When AgAsSe2 (R-3m) is calculated with DFT-LDA, the heat of formation is -0.05 eV per atom. Measurements on AgAsSe2 (phase not stated) find a formation enthalpy of -54.4 kJ/mol (298 K, EMF).
When SiPCl (Ima2) is calculated with PET-MAD-S 1.6+D3(BJ) (machine-learned potential) (remark: doubtful: it relaxed to a cell whose proportions differ from the given one's by over 8%), the heat of formation is -0.25 eV per atom.